| compound | method | remark | ΔE_rxn (species adsorbed separately) [eV] |
|---|---|---|---|
| surface decomposition of Ru(PF₂)* to Ru* + PF₂* over Ru(0001) | rev-vdW-DF2 | this method puts whole depositions too far uphill | -0.13 |
| Mo(CO)₅* dissociation into Mo(CO)₄* and CO* on Mo(110) | RPBE//rev-vdW-DF2 | this method puts whole depositions too far uphill | -0.50 |